{"compound": "palladium replacing one molybdenum atom 2.4 Å beneath the silicon-terminated (10-11) face of hexagonal MoSi2", "method": "rev-vdW-DF2", "Pd height above the topmost atoms of the clean surface [Å]": -2.45, "off-center displacement of Pd [Å]": 0.16, "nearest Pd–Si separation [Å]": 2.52, "nearest Pd–Mo separation [Å]": 3.02, "Bader effective charge of Pd [e]": -0.64, "largest shift in a host atom's position [Å]": 0.39}